Simulation summary

We ran r2SCAN + harmonic transition-state theory on a Si dangling bond (backed by one Ge, one O and one Si) near the interface of HfO2/SiO2 on Si0.5Ge0.5(001) strained to Si (0.4 Å into the Si0.5Ge0.5 from interface 4, the lower (001) face of Si0.5Ge0.5 against SiO2, total charge 0, reaction: Si-H + H′2 → Si-H′ + HH′) (remark: one path at one site in one model; the products have a lower arrangement; only H's modes are counted; no tunnelling; the same calculation in HSE06 missed its lab check) and found that its kinetic isotope effect on the reverse rate, hydrogen over deuterium (at 125 °C) is 2.5 and its kinetic isotope effect on the reverse rate, hydrogen over deuterium (at 400 °C) is 2.2. When a Si_3≡C• defect near the interface of SiO2 on the polar faces of 4H-SiC (0.8 Å into the 4H-SiC from interface 2, the C face, (000-1), of 4H-SiC against SiO2, total charge +1, reaction: C-H → bare C + H on a nearby anion) is calculated with r2SCAN + harmonic transition-state theory (remark: one path at one site in one model; the products have a lower arrangement; only H's modes are counted; no tunnelling; the same calculation in HSE06 missed its lab check), the kinetic isotope effect on the reverse rate, hydrogen over deuterium (at 125 °C) is 4.3 and the kinetic isotope effect on the reverse rate, hydrogen over deuterium (at 400 °C) is 2.6. We ran r2SCAN + harmonic transition-state theory on DB_As (back bonds to two Ga and one In) near the interface of Al2O3 with (110)-oriented In0.5Ga0.5As (1.0 Å into the In0.5Ga0.5As from interface 1, the upper (110) face of In0.5Ga0.5As against Al2O3, total charge 0, reaction: among the atoms of As• + HF, a step that breaks As-H and forms As-H) (remark: one path at one site in one model; a more direct path may be much lower; only H's modes are counted, with one too many at the saddle; no tunnelling; not checked against measurements) and found that its kinetic isotope effect on the reverse rate, hydrogen over deuterium (at 125 °C) is 1.4 and its kinetic isotope effect on the reverse rate, hydrogen over deuterium (at 400 °C) is 1.2.